First-principles data

When ZrTiO4 [#119] (ε_[110] = +0.5%, uniaxial) is calculated with PBEsol, the lowest Γ-point phonon frequency excluding acoustic modes (imaginary reported as negative) is -141.1 cm-1.
When GeSi6C [#6] (ε_[010] = +0.8%, uniaxial) is calculated with PBEsol, the lattice parameter a is 6.049 angstrom, the b lattice parameter is 3.653 angstrom, the lattice parameter c is 6.367 angstrom, the mass density is 2.989 g/cc, the mean nearest-neighbour (NN) spacing is 2.148 angstrom and the shortest C nearest-neighbour distance is 1.933 angstrom.